We ran RPBE on the Σ83 (735)[11-2] symmetric tilt grain boundary in fcc Cu (remark: not checked against measurements) and found that its work of separation is 1.85 J/m².